Simulation summary

[r²SCAN+SOC] Y8C3NS4 [R-3m], neutral sulfur vacancy defect (site 2 of 2), 32-atom cell: density of states within about 0.4 eV of the Fermi energy = 0.213 states/eV per atom
[TM] ferrosoferric oxide (Fe3O4) [I41/amd]: density of states within about 0.4 eV of the Fermi energy = 0.692 states/eV per atom, near-E_F spin polarization = -46.65 %, maximum site-projected spin moment = 3.974 μ_B; vs measured: Fe3O4 (Fd-3m): ordered moment = 3.82 μB (single crystal, for Fe, 298 K, A (tetrahedral) site, 1.2% Ti, room temperature uncertain)
[r²SCAN-L] TiSn3S5Se3 [P1] (remark: doubtful: the average over energy may be far from the value at the Fermi level itself, and can even change the other way): density of states within about 0.4 eV of the Fermi energy = 0.247 states/eV per atom
[PBEsol] GeSi3C [R-3m], neutral antisite silicon on the carbon sublattice, 40-atom cell: density of states within about 0.4 eV of the Fermi energy = 0.087 states/eV per atom
[SOGGA] γ-TiAl [P4/mmm], Zr substituting for Ti, 1 in 16: density of states within about 0.4 eV of the Fermi energy = 0.890 states/eV per atom
[PBEsol] Cs2Cd2AsBi [P4mm]: density of states within about 0.4 eV of the Fermi energy = 0.099 states/eV per atom
[SOGGA] HfMnPd6 [P63/mmc], Co substituting for Mn, 1 in 4: density of states within about 0.4 eV of the Fermi energy = 0.775 states/eV per atom, near-E_F spin polarization = -1.56 %, net spin magnetization integrated over the cell = 14.62 μ_B, maximum site-projected spin moment = 3.808 μ_B
[BEEF-vdW] In3NPSb [Cm], neutral antimony vacancy defect (site 1 of 2), 36-atom cell: density of states within about 0.4 eV of the Fermi energy = 0.117 states/eV per atom